Calculated properties

beryllium polyphosphate (C2221, no. 20) | r2SCAN | P 3p orbital occupancy per atom: 1.1 | barycentre of the filled part of the P 3p band referenced to the valence band edge E_v: -5.84 eV | O 2p orbital occupancy per atom: 5.0 | barycentre of the filled part of the O 2p band referenced to the valence band edge E_v: -3.05 eV